Calculated properties

With HLE16, we obtain for CuPS3 (P42/mnm) an orientationally averaged effective hole mass (harmonic average) of 1.583 m0.
With r2SCAN, we obtain for K3RbCdP2 (#160) an orientationally averaged effective hole mass (harmonic average) of 2.379 m0.